DFT results

V$_3$WMo$_8$ (space group Immm) by DFT (r2SCAN) → ħω_p (intraband, unscreened) 7.00 eV, unscreened plasma energy (minimum over polarisation directions) 6.87 eV, energy of the lowest plasmon mode 11.10 eV, total solar absorptance of an opaque surface 34 %, visible light transmittance of a 10 nm film 15 %, width of the energy range where the principal components of Re ε differ in sign 0.00 eV
TmAgSn (space group P6$_3$mc) by DFT (r2SCAN) → ħω_p (intraband, unscreened) 2.08 eV, unscreened plasma energy (minimum over polarisation directions) 1.44 eV, energy of the lowest plasmon mode 13.22 eV, total solar absorptance of an opaque surface 50 %, visible light transmittance of a 10 nm film 16 %, width of the energy range where the principal components of Re ε differ in sign 0.01 eV